Simulation summary

Calculations on a defect pair of oxygen incorporated on the nitrogen sublattice and boron on the nitrogen site (O_N–B_N) in h-BN (at the measured lattice, charge 0, spin 1/2, about C1 symmetry, nucleus: B with 1 N at 1.42 Å, 1 O at 1.53 Å and 1 B at 1.55 Å, 1.55 Å from the atom with the most spin) with PBEsol on HSE06 geometries yield an a_iso(¹¹B) of -7.54 MHz, a ¹¹B anisotropic hyperfine constant b (A∥ = a + 2b) of 9.65 MHz, a boron-11 quadrupole coupling constant (QCC) of -4.36 MHz and a spin density integrated over the atom's Voronoi cell of 0.152 electrons.